Simulation summary

Crystal, Space group, System, Theory, Result
CaCu₆Sb₄, "P3, trigonal", "Va_{Cu}⁰ (10-fold site), 33-site supercell", PBEsol, density of states N(E) averaged over approximately EF ± 0.4 eV 0.369 states/eV per atom
Ti6Co2NiPd3, Cmmm, -, PBEsol, density of states N(E) averaged over approximately EF ± 0.4 eV 1.186 states/eV per atom; Voigt–Reuss–Hill shear modulus 48.91 GPa; Hill-averaged Young's modulus 134.5 GPa; Poisson's ratio (Hill) 0.375; polycrystalline longitudinal sound velocity 5.585 km s⁻¹; polycrystalline shear wave velocity 2.500 km s⁻¹